First-principles data

According to PBEsol, a 2-atom Ir cluster on bare β-Mo2N(001) (remark: the same calculation in r2SCAN+rVV10 missed its lab check; reactions weren't searched for, so a lower one may exist) has a relative energy of the surface-bond-cleaving geometry versus the lowest-lying intact geometry of -1.56 eV.
At the r2SCAN+rVV10 level, a 5-atom Ni cluster on a free monolayer of MoS2, with one top S in 16 missing (remark: this method missed its lab check; reactions weren't searched for, so a lower one may exist) shows a relative energy of the surface-bond-cleaving geometry versus the lowest-lying intact geometry of -0.68 eV.
At the r2SCAN+rVV10 level, a cluster of 2 Ta atoms on the bare AlN(10-10) surface (remark: this method missed its lab check; reactions weren't searched for, so a lower one may exist) shows a relative energy of the surface-bond-cleaving geometry versus the lowest-lying intact geometry of -0.16 eV.
According to r2SCAN+rVV10, a 4-atom Al cluster on Si(111), with one H on each top Si atom (remark: this method missed its lab check; reactions weren't searched for, so a lower one may exist) has a relative energy of the surface-bond-cleaving geometry versus the lowest-lying intact geometry of -2.09 eV.